crystal & space group & theory & ε_1 at 633 nm & ε″(633 nm) \\
\hline
tetragonal Sc₄MoSi₃ & I4/mcm, no. 140 & r2SCAN & 5.7 & 17 \\
tetragonal Nb₈Pd & I4/mmm, no. 139 & r2SCAN & -10 & 25 \\
orthorhombic NpSi & Pnma, no. 62 & r2SCAN & 6.6 & 16 \\
monoclinic Ti₅VC₄ & C2/m, no. 12 & r2SCAN & -1.4 & 17 \\